orthorhombic AlLaBaO4 (P212121, #19) by r2SCAN → shear elastic modulus 56 GPa, Young's modulus 143 GPa
NiCd2 (I4/mcm) by PBEsol → formation energy from the elements 0.0 eV atom⁻¹
monoclinic V2Ti3N6 (P21/m, #11) by r2SCAN → mean atomic volume 10 A^3/atom
tetragonal HgAuRe2Ti3 (I4mm, #107), (001) slab by r2SCAN → surface energy σ 1.1 J m⁻²
trigonal Al5GeSe4 (P-3m1, #164) by r2SCAN → crystal density 3.42 g cm⁻³, decomposition energy ΔEd (compound minus competing phases) 95 meV/atom, cohesive energy of the solid 3.82 eV atom⁻¹, total DOS at the Fermi energy 0.07 per eV per atom
monoclinic WZr2Sc5N8 (C2/m, #12) by r2SCAN → net magnetization 0.0 Bohr magnetons per atom
hexagonal GaRbH3 (P-62m, #189) by DD-r2SCANH with spin-orbit coupling → excess of the smallest direct bandgap over the fundamental bandgap at the DD-r2SCANH level 0.46 eV
orthorhombic Ir2Ru6V (Cmcm, #63), (023) slab by r2SCAN → surface energy σ 3.1 J m⁻²